Q: What does PET-OMat-S (machine-learned potential) give for Zn3CdMgSe5 [R3m, #160]?
A: The volume is 25.5 Å³ per atom.

Q: What does HSE06@PBE give for Zr2GeSiO8 [I-4, #82]?
A: The computed band gap is 6.03 eV.

Q: What does PET-OMat-S (machine-learned potential) give for Ge7SSe3Te3 [Cm, #8]?
A: The lowest optical phonon at the zone centre (negative if imaginary) is -96.87 cm⁻¹.

Task: estimate the rev-vdW-DF2 result for Al2PI [P-6m2, #187].
Answer: volume 27.0 Å³ per atom

Task: estimate the PW91 result for a sheet of In2SeS.
Answer: mean in-plane Young's modulus of the sheet 50.82 N/m

Q: What does mBJ give for W4Se7S [Cm, #8]?
A: The hole mass (harmonic mean over directions) is 0.797 m_e.

Task: estimate the MACE-MPA-0 (machine-learned potential) result for NbSiC2 [P63mc, #186].
Answer: energy of formation -0.03 eV per atom

Q: What does revPBE give for Cu2CsBr3 [Cmcm, #63] (-3.6% biaxial strain parallel to (001))?
A: The energy relative to the unstrained cell is 3.491 meV/atom and the mean in-plane stress, positive in tension is -0.398 GPa.